crystal; symmetry; case; method; remark; top zone-centre optical mode [cm-1]
PtCu3; Pm-3m, cubic; (001) biaxial strain, ε = +2.4%; AM05; without LO-TO splitting; 246
AgCuCdGeS4; I-4, tetragonal; -; PBEsol; without LO-TO splitting; 362
solid hydrogen peroxide (HO); -; -; rVV10; without LO-TO splitting; 3188
CeScSi; I4/mmm, tetragonal; (001) biaxial strain, ε = -3%; SevenNet-0 (machine-learned potential); without LO-TO splitting; 241